Computed values

compound; case; theory; N(E) within ~0.4 eV of EF [states/eV per atom]; spin polarisation in the vicinity of the Fermi level [%]; highest spin moment of any atom [μ_B]
CuAl2-type FeGe2; In atom occupying a Ge lattice site (InGe), 1 in 16; r2SCAN meta-GGA; 0.406; -8.66; 2.150